| Formula | Case | Method | Si–N(leaving group) distance [Å] | abs(ν$_{imag}$) [cm-1] |
|---|---|---|---|---|
| the sixth transition state in the aqueous cleavage of the Si-N bond of Si(NH2)2F-NHSiH3 (a cluster model of silicon nitride) by H3PO4 with H3O⁺ | 3 further explicit waters, etchant at 1 mol/L, its parts already together, associative path; at this point: Si-N breaks | B3LYP-D4/C-PCM | 3.191 | 70 |